DFT results

Compound; Symmetry; Case; Method; Remark; Result
CsK2InCl6; R3; Sr substituting for K (site 2 of 2), 1 in 6; hybrid DFT (HSE06); -; "cell length a 7.830 Å; lattice constant c 20.21 Å; ⟨d⟩ from the doped site to its 6 NNs 2.938 Å; per-atom volume change ΔV/V_0 1.404 %"
In2AlAs2Sb; I-4m2, no. 119; Se atom occupying an As lattice site (Se_As), 1 in 10; DFT-LDA; doubtful: it includes the strain energy of another functional's geometry; substitution energy -0.14 eV